Simulation summary

According to EAM (force field), orthorhombic MoW (Cmmm, No. 65) ((100) in-plane biaxial strain of -1%) (remark: without LO-TO splitting) has a highest zone-center phonon of 272 cm-1.
According to MACE-MPA-0 (machine-learned potential), trigonal CV2 (P-3m1, No. 164) ((0001) in-plane biaxial strain of +1.5%) (remark: without LO-TO splitting) has a highest zone-center phonon of 545 cm-1.
According to PBEsol, orthorhombic B4MoTh (Cmmm, No. 65) (remark: without LO-TO splitting) has a highest zone-center phonon of 874 cm-1.
At the PET-OMAD-S+D3(BJ) (machine-learned potential) level, trigonal AlInSb2 (P3m1, No. 156) ((0001) in-plane biaxial strain of -1%) (remark: without LO-TO splitting) shows a highest zone-center phonon of 315 cm-1.
According to PBE+D3(BJ), monoclinic PtS4Ta (P2/m, No. 10) (remark: without LO-TO splitting) has a highest zone-center phonon of 346 cm-1.
At the PBEsol level, niggliite (PtSn) (remark: without LO-TO splitting) shows a highest zone-center phonon of 190 cm-1.
At the r2SCAN level, orthorhombic GeO4Si (C2221, No. 20) (remark: without LO-TO splitting) shows a highest zone-center phonon of 1120 cm-1.
According to GFN1-xTB (tight binding), monoclinic S2Se6TaW3 (Pm, No. 6) (remark: without LO-TO splitting) has a highest zone-center phonon of 412 cm-1.